With r2SCAN, we obtain for an O atom (bonded to 2 In, 1 Ga and 1 Zn at 1.86 to 2.40 Å) in InGaZnO4 (amorphous) (undefected host, quenched structure no. 5) (remark: such values missed their lab check; a learned potential made the glass; the sign means little, as η is near 1) a ¹⁷O quadrupolar coupling constant C_Q of -1.85 MHz and an asymmetry parameter of the nuclear quadrupole interaction of 0.93.